| compound | space group | functional | result |
|---|---|---|---|
| Cu3O2(BO3) | P21/c | r2SCAN | hole eff. mass (34° from [101]) 1.2 m₀; effective mass of holes in the b direction 2.8 m₀; hole eff. mass (20° from [10−1]) 9.6 m₀ |
| RbCu2H3 | Cmcm | r2SCAN | c-axis hole effective mass 0.57 m₀; m_h* (∥ a) 7.2 m₀; effective mass of holes in the b direction 15 m₀ |
| LiMnP₃O₉ | P2₁2₁2₁ | r2SCAN+U | m_h* (∥ a) 14 m₀; c-axis hole effective mass 42 m₀ |
| Th₂H₂TeSe₂ | R-3m | r2SCAN+rVV10 | ab-plane hole mass 0.94 m₀; c-axis hole effective mass 2.1 m₀ |